First-principles data

[r2SCAN with HSE06 band edges] FeSe2 [No. 205], antimony substituting for selenium: ZPL energy for hole capture by the -1 charge state = 1.16 eV, structural relaxation energy after a defect of charge -1 captures a hole = 0.04 eV, emission peak energy for radiative hole capture in charge state -1 = 1.11 eV, emission linewidth at 300 K for hole capture by the -1 charge state = 0.11 eV
[r2SCAN with HSE06 band edges] hexagonal Ga2S3, native gallium interstitial: E_ZPL (electron capture, initial charge +2) = 1.48 eV, lattice reorganization energy λ (e⁻ capture, initial q = +2) = 1.01 eV, average vibrational quantum for electron capture by a centre of charge +2 = 17 meV, Huang–Rhys factor (lower bound) for electron capture in the +2 charge state = 58.5, classical barrier for electron capture by multiphonon emission at a center of charge +2 = 0.06 eV
[r2SCAN with HSE06 band edges] zinc-blende GeSi [F-43m], Cr on Ge's site: ZPL energy for hole capture by the -1 charge state = 0.68 eV, structural relaxation energy after a defect of charge -1 captures a hole = 0.18 eV, mean phonon energy ħω for hole capture at q = -1 = 26 meV, lower bound on the Huang–Rhys factor S for hole capture in charge state -1 = 6.9, classical nonradiative hole-trapping barrier (defect charge -1 before capture) = 0.35 eV, emission peak energy for radiative hole capture in charge state -1 = 0.50 eV
[r2SCAN+rVV10 with HSE06 band edges] Sb2S3 [No. 2], aluminum substituting for antimony, Wyckoff position 2i (0.42, 0.7, 0.66) (remark: further charges may be stable): ZPL energy for hole capture by the -1 charge state = 1.49 eV, structural relaxation energy after a defect of charge -1 captures a hole = 0.75 eV, mean phonon energy ħω for hole capture at q = -1 = 13 meV, lower bound on the Huang–Rhys factor S for hole capture in charge state -1 = 57.8, classical nonradiative hole-trapping barrier (defect charge -1 before capture) = 0.18 eV, emission peak energy for radiative hole capture in charge state -1 = 0.74 eV
[r2SCAN with HSE06 band edges] Bi2MgO4 [No. 12], bismuth vacancy: E_ZPL (electron capture, initial charge -2) = 2.02 eV, lattice reorganization energy λ (e⁻ capture, initial q = -2) = 1.13 eV, average vibrational quantum for electron capture by a centre of charge -2 = 40 meV, Huang–Rhys factor (lower bound) for electron capture in the -2 charge state = 28.4, classical barrier for electron capture by multiphonon emission at a center of charge -2 = 0.18 eV, emission peak energy for radiative electron capture in charge state -2 = 0.89 eV
[r2SCAN with HSE06 band edges] Ba2SrWO6 [R-3], La on Ba's site (remark: further charges may be stable): ZPL energy for hole capture by the 0 charge state = 3.83 eV, structural relaxation energy after a defect of charge 0 captures a hole = 0.92 eV, mean phonon energy ħω for hole capture at q = 0 = 74 meV, lower bound on the Huang–Rhys factor S for hole capture in charge state 0 = 12.4, classical nonradiative hole-trapping barrier (defect charge 0 before capture) = 2.31 eV, emission peak energy for radiative hole capture in charge state 0 = 2.91 eV
[r2SCAN with HSE06 band edges] InPS4 [No. 82], fluorine substituting for sulfur: E_ZPL (electron capture, initial charge 0) = 1.80 eV, lattice reorganization energy λ (e⁻ capture, initial q = 0) = 1.38 eV
[r2SCAN with HSE06 band edges] strontianite (SrCO3), fluorine substituting for oxygen, 4c site (0.1, 0.25, 0.59) (remark: further charges may be stable): ZPL energy for hole capture by the 0 charge state = 3.37 eV, structural relaxation energy after a defect of charge 0 captures a hole = 2.91 eV, mean phonon energy ħω for hole capture at q = 0 = 60 meV, lower bound on the Huang–Rhys factor S for hole capture in charge state 0 = 48.4, classical nonradiative hole-trapping barrier (defect charge 0 before capture) = 0.02 eV
[r2SCAN with HSE06 band edges] HP2-SiS2, aluminum substituting for silicon, crystallographic site 4e, x/a = 0.37, y/b = 0.13, z/c = 0.0 (remark: further charges may be stable): E_ZPL (electron capture, initial charge 0) = 2.76 eV, lattice reorganization energy λ (e⁻ capture, initial q = 0) = 0.41 eV, average vibrational quantum for electron capture by a centre of charge 0 = 50 meV, Huang–Rhys factor (lower bound) for electron capture in the 0 charge state = 8.2, classical barrier for electron capture by multiphonon emission at a center of charge 0 = 3.31 eV, emission peak energy for radiative electron capture in charge state 0 = 2.34 eV
[DFT-HSE06] 2H-WSe2, magnesium substituting for tungsten (remark: further charges may be stable): ZPL energy for hole capture by the -2 charge state = 1.17 eV, structural relaxation energy after a defect of charge -2 captures a hole = 0.03 eV, emission peak energy for radiative hole capture in charge state -2 = 1.14 eV, emission linewidth at 300 K for hole capture by the -2 charge state = 0.10 eV
[DD-RSH-CAM] 2H-WS2 [No. 194], interstitial carbon: E_ZPL (electron capture, initial charge 0) = 0.82 eV, lattice reorganization energy λ (e⁻ capture, initial q = 0) = 0.49 eV, average vibrational quantum for electron capture by a centre of charge 0 = 26 meV, Huang–Rhys factor (lower bound) for electron capture in the 0 charge state = 18.6, classical barrier for electron capture by multiphonon emission at a center of charge 0 = 0.06 eV
[r2SCAN with HSE06 band edges] Be2SnGeAs4 [No. 82], iron substituting for tin (remark: further charges may be stable): ZPL energy for hole capture by the -2 charge state = 1.02 eV, structural relaxation energy after a defect of charge -2 captures a hole = 0.04 eV, emission peak energy for radiative hole capture in charge state -2 = 0.98 eV, emission linewidth at 300 K for hole capture by the -2 charge state = 0.11 eV